ordered Ga0.25Al0.75P [P-43m], Ru_Al, an ordered alloy, in the growth that favours it most, with chemical potentials relative to the elements of -0.7 eV for Ru and -0.81 eV for Al by r²SCAN with HSE06 band edges (remark: not checked against measurements) → formation energy with Fermi level at valence band top (charge +2) 1.65 eV, formation energy with Fermi level at valence band top (charge +1) 1.34 eV, formation energy with Fermi level at valence band top (charge 0) 2.50 eV, formation energy with Fermi level at valence band top (charge -1) 4.34 eV, formation energy with Fermi level at valence band top (charge -2) 6.62 eV, formation energy with Fermi level in mid gap 2.49 eV
amorphous 1:3:6 indium-gallium-zinc oxide, Ga atom (bonded to 4 O; 3.51 Å from the defect) at an O vacancy holding one H (charge +1; as H on metal; the missing O was bonded to 1 Ga and 3 Zn; nearest metals Zn at 1.6 Å, Ga at 2.3 Å, Zn at 2.5 Å, Ga at 3.0 Å and Zn at 3.2 Å) by LAK on r²SCAN geometries (remark: such values missed their lab check; a learned potential made the glass) → quadrupole coupling C_Q of ⁷¹Ga -17.2 MHz
cubic InP [F-43m], In_P, net spin 1 μB at charge -1 and 0 μB at charge -2 by DD-r²SCAN (remark: such values missed their lab check) → relaxation energy (charge -1, from the geometry of charge -2) 0.23 eV, Huang Rhys factor (charge -1, from the geometry of charge -2) 16, effective phonon energy (charge -1, along the -1/-2 configuration coordinate) 13 meV, relaxation energy (charge -2, from the geometry of charge -1) 0.25 eV, Huang Rhys factor (charge -2, from the geometry of charge -1) 16, effective phonon energy (charge -2, along the -1/-2 configuration coordinate) 14 meV
amorphous 2:1:3 indium-gallium-zinc oxide, O atom (neighbours Zn at 1.94 Å (which has 4 O), Ga at 1.99 Å (5 O), Zn at 2.16 Å (5 O), In at 2.27 Å (6 O)), defect-free, quenched sample 6 by HSE06 ΔSCF on r²SCAN geometries (remark: not checked against measurements; a learned potential made the glass) → core-level O 1s binding-energy shift (relative to its element's mean in the defect-free film) -0.66 eV
HBr/Si(100) at a coverage of 6.8 HBr per nm², starting from the clean p(2×2) buckled-dimer surface, reaction HBr(g) → HBr(surface, split or whole), 1.18 nm² cell by r²SCAN+rVV10 (remark: this method missed its lab check on metals; a rebuilt layer, which a real surface needn't reach) → mean reaction energy (from zero up to this coverage) -1.96 eV, mean reaction energy (from 5.1 per nm² up to this coverage) -0.77 eV
4H-SiC, C_Si-C_Si, in its lowest form at each charge by DD-r²SCAN (remark: not checked against measurements) → relaxation volume (charge +2, Fermi level at the valence band top) -14.9 Å³, relaxation volume (charge +2, Fermi level at the conduction band bottom) -13.9 Å³, slope of the formation energy with tensile biaxial strain in the (001) plane (charge +2, Fermi level at the valence band top) 301 meV/%, slope of the formation energy with tensile strain under uniaxial stress along [100] (charge +2, Fermi level at the valence band top, minimum over orientations) 24 meV/%, slope of the formation energy with tensile strain under uniaxial stress along [100] (charge +2, Fermi level at the valence band top, maximum over orientations) 199 meV/%
Na atom occupying an Ru site in amorphous Ru50Zr50, mean over sites by RPBE on r²SCAN geometries (remark: not checked against measurements; a learned potential made the glass; sites were chosen for an easy hop of the host's atom) → binding energy to a neighbouring Ru vacancy (positive if they attract) 0.36 eV
bare r-SnO2(110) (rutile phase), O atom (in C5HF6O2; bonded to C, and to Sn of the surface; one of 2 alike) of reacted hexafluoroacetylacetone (enol) (split into C5HF6O2 (on Sn) and H (on O)), coverage 0.78 per nm² by HSE06 ΔSCF on r²SCAN+rVV10 geometries (remark: its lab check passed, but had no case like this; other products may be lower) → core-level O 1s binding energy (from the vacuum level of the adsorbate-free surface, calibrated to one measured line) 538.30 eV, core-level O 1s binding-energy shift (relative to the substrate's own line) 1.30 eV
amorphous 1:4:1 indium-gallium-zinc oxide, Ga atom (bonded to 4 O; to 5 O without the defect; 2.58 Å from the defect) at an O vacancy (charge 0; the missing O was bonded to 3 Ga; nearest metals Ga at 1.5 Å, Ga at 1.6 Å, Ga at 2.6 Å, Ga at 3.5 Å and Zn at 3.5 Å) by r2SCAN meta-GGA (remark: not checked against measurements; a learned potential made the glass; with the core hole its sign may differ) → initial-state Ga 1s binding-energy shift (relative to its element's mean in the defect-free film) -0.09 eV, initial-state Ga 1s binding-energy shift (relative to the same atom without the defect) 0.40 eV
a-C:H network whose H atomic fraction is 36% (represented by C96H54), reaction C=C + HCl → C(Cl)-CH of one molecule with one C=C bond, at one 1.32 Å bond picked as typical, with the attacked C bonded to 3 C, and the double bond's other C to 1 H and 2 C at angles of 117° and 122° to the bond by r²SCAN on r²SCAN+rVV10 geometries (remark: the same calculation in r2SCAN+rVV10 missed its lab check on reaction energies; the glass is a bond-switching model) → reaction energy (from the free gas and the empty glass, negative if favourable) 0.87 eV
Au at the Σ13 (510)[001] symmetric tilt grain boundary in bcc Mo, one solute atom per 0.76 nm² by DFT (PBEsol) (remark: only its sign in r2SCAN was checked against measurements) → Rice-Wang change in the work of separation per solute atom (negative if embrittling) (solute at its most stable site on either fracture surface) -1.28 eV
adlayer of CH3O on the Al-terminated (10-11) surface of Ni2Al3, 1.21 nm² cell by RPBE//rev-vdW-DF2 (remark: not checked against measurements) → mean formation energy per adsorbate (0.8 per nm², against CH4(g), H2O(g) and H2(g)) -0.22 eV, mean formation energy per adsorbate (2.5 per nm², against CH4(g), H2O(g) and H2(g)) -0.03 eV, mean formation energy per adsorbate (4.1 per nm², against CH4(g), H2O(g) and H2(g)) 0.05 eV, mean formation energy per adsorbate (5.8 per nm², against CH4(g), H2O(g) and H2(g)) 0.16 eV